DFT results

| Formula | Space group | Theory | Bulk modulus [GPa] |
|---|---|---|---|
| tetragonal Cs2AlF5 | P4/mmm | PET-MAD-S 1.6+D3(BJ) (machine-learned potential) | 33 |
| rhombohedral Li3AuSe2 | R-3c | DFT-PBEsol | 35 |
| trigonal LiIrSe2 | P-3m1 | DFT-PBEsol | 67 |
| trigonal Sn3C3Si2 | P3m1 | DFT-PBEsol | 112 |
| orthorhombic Na4Ag2PSb | Amm2 | PET-OMat-S (machine-learned potential) | 26 |
| tetragonal CaCuGaAl2 | I4mm | PET-OMat-S (machine-learned potential) | 68 |
| tetragonal SrCuGa3 | I4mm | MACE-MPA-0 (machine-learned potential) | 51 |
| Pb4CGe3 | P3m1 | DFT (LDA) | 46 |
| L21 TaNi2Ga | - | DFT-PBEsol | 215 |
| cubic BaSr3Mg4 | Im-3m | HSEsol | 20 |
| VNb6In | Pm-3 | DFT-PBEsol | 179 |
| orthorhombic ZnVAlO4 | Imma | DFT-PBEsol | 198 |
| rhombohedral Li2Ni3Si | R-3m | PET-OMat-S (machine-learned potential) | 113 |
| ZrAg3 | P63/mmc | EAM (force field) | 108 |
| monoclinic Li2HgSnSSe3 | Cm | PET-OMAD-S (machine-learned potential) | 34 |
| tetragonal SrAg2S2 | I4/mmm | DFT-PBEsol | 69 |